Computed values

Within BLYP, MgCdB4 (Cm) (remark: doubtful: it includes the strain energy of another functional's geometry) is found to have a ΔH_f of 0.23 eV atom⁻¹.
Within DFT (r2SCAN), YNaGe2S4 (P2/m) is found to have a ΔH_f of -1.07 eV atom⁻¹.